Calculated properties

| compound | symmetry | functional | result |
|---|---|---|---|
| orthorhombic Hf3ZrSi2 | Fmm2 | r2SCAN meta-GGA | ε″ (interband, 3 eV) 17; ε″ (interband, 5 eV) 8.2 |
| hexagonal Ti4AuC3 | P63/mmc | r2SCAN meta-GGA | ε″ (interband, 3 eV) 14; ε″ (interband, 5 eV) 10 |
| tetragonal La2TiRh3As4 | P-4m2 | r2SCAN meta-GGA | ε″ (interband, 3 eV) 12; ε″ (interband, 5 eV) 9.7 |
| tetragonal Ta2NbRu3 | P4/mmm | r2SCAN meta-GGA | ε″ (interband, 0.5 eV) 74; ε″ (interband, 0.75 eV) 69; ε″ (interband, 1 eV) 44; ε″ (interband, 1.25 eV) 38; ε″ (interband, 1.5 eV) 30; ε″ (interband, 2 eV) 26 |
| tetragonal YPdPtSi2 | P4/nmm | r2SCAN meta-GGA | ε″ (interband, 0.5 eV) 46; ε″ (interband, 0.75 eV) 27; ε″ (interband, 1 eV) 23; ε″ (interband, 1.25 eV) 25; ε″ (interband, 1.5 eV) 16; ε″ (interband, 2 eV) 9.5 |
| monoclinic NbS4I | C2/c | r²SCAN+rVV10 | ε″ (interband, 0.5 eV) 9.0; ε″ (interband, 0.75 eV) 1.6; ε″ (interband, 1 eV) 0.64; ε″ (interband, 1.25 eV) 0.93; ε″ (interband, 1.5 eV) 1.1; ε″ (interband, 2 eV) 1.5 |
| orthorhombic IrInSn3 | Pmma | r2SCAN meta-GGA | ε″ (interband, 0.5 eV) 49; ε″ (interband, 0.75 eV) 29; ε″ (interband, 1 eV) 27; ε″ (interband, 1.25 eV) 25; ε″ (interband, 1.5 eV) 21; ε″ (interband, 2 eV) 23 |
| rhombohedral Pd3ZnSb8 | R-3 | r2SCAN meta-GGA | ε″ (interband, 3 eV) 18; ε″ (interband, 5 eV) 5.3 |
| PtCu4 | I4/m | r2SCAN meta-GGA | ε″ (interband, 3 eV) 10; ε″ (interband, 5 eV) 4.6 |
| orthorhombic BaAg3In2 | Cmcm | r2SCAN meta-GGA | ε″ (interband, 0.5 eV) 75; ε″ (interband, 0.75 eV) 51; ε″ (interband, 1 eV) 39; ε″ (interband, 1.25 eV) 33; ε″ (interband, 1.5 eV) 21; ε″ (interband, 2 eV) 14 |
| tetragonal LaNiCuGa2 | P4/nmm | r2SCAN meta-GGA | ε″ (interband, 3 eV) 8.5; ε″ (interband, 5 eV) 7.5 |
| Pd2Pt2SeS3 | P-4m2 | r2SCAN meta-GGA | ε″ (interband, 0.5 eV) 1.7; ε″ (interband, 0.75 eV) 1.1; ε″ (interband, 1 eV) 1.2; ε″ (interband, 1.25 eV) 4.8; ε″ (interband, 1.5 eV) 7.6; ε″ (interband, 2 eV) 15 |
| orthorhombic NbTe3 | Cmcm | r²SCAN+rVV10 | ε″ (interband, 3 eV) 20; ε″ (interband, 5 eV) 8.4 |
| tetragonal Ru2TaSi | I4/mmm | r2SCAN meta-GGA | ε″ (interband, 0.5 eV) 3.6; ε″ (interband, 0.75 eV) 3.7; ε″ (interband, 1 eV) 3.3; ε″ (interband, 1.25 eV) 4.9; ε″ (interband, 1.5 eV) 8.4; ε″ (interband, 2 eV) 17 |
| La4Sb3 | I-43d | r²SCAN+rVV10 | ε″ (interband, 3 eV) 10; ε″ (interband, 5 eV) 9.1 |
| PuRhHg | Cmcm | r2SCAN meta-GGA | ε″ (interband, 3 eV) 15; ε″ (interband, 5 eV) 7.6 |
| tetragonal TiFeGe | I4/mmm | r2SCAN meta-GGA | ε″ (interband, 3 eV) 14; ε″ (interband, 5 eV) 9.7 |
| MnP-type PtGe | Pnma | r2SCAN meta-GGA | ε″ (interband, 0.5 eV) 30; ε″ (interband, 0.75 eV) 39; ε″ (interband, 1 eV) 25; ε″ (interband, 1.25 eV) 18; ε″ (interband, 1.5 eV) 18; ε″ (interband, 2 eV) 18 |
| LaNi9Ge2 | I41/amd | r2SCAN meta-GGA | ε″ (interband, 0.5 eV) 87; ε″ (interband, 0.75 eV) 74; ε″ (interband, 1 eV) 58; ε″ (interband, 1.25 eV) 46; ε″ (interband, 1.5 eV) 36; ε″ (interband, 2 eV) 21 |
| MgZrTi | P4/nmm | r2SCAN meta-GGA | ε″ (interband, 0.5 eV) 62; ε″ (interband, 0.75 eV) 44; ε″ (interband, 1 eV) 54; ε″ (interband, 1.25 eV) 51; ε″ (interband, 1.5 eV) 38; ε″ (interband, 2 eV) 25 |
| tetragonal WCrSi2 | P4mm | r2SCAN meta-GGA | ε″ (interband, 3 eV) 16; ε″ (interband, 5 eV) 19 |
| hexagonal Y4C2TeS | P-6m2 | r2SCAN meta-GGA | ε″ (interband, 3 eV) 4.4; ε″ (interband, 5 eV) 8.2 |
| orthorhombic NbMo2Si6 | C222 | r2SCAN meta-GGA | ε″ (interband, 3 eV) 21; ε″ (interband, 5 eV) 22 |
| cubic Nd3Tl | Pm-3m | r2SCAN meta-GGA | ε″ (interband, 0.5 eV) 46; ε″ (interband, 0.75 eV) 38; ε″ (interband, 1 eV) 38; ε″ (interband, 1.25 eV) 34; ε″ (interband, 1.5 eV) 38; ε″ (interband, 2 eV) 22 |